First-principles data

HSE06 gives triclinic C12H10Ho2O16 in P-1, no. 2 (remark: 4f levels left out) a theoretical band gap of 4.70 eV.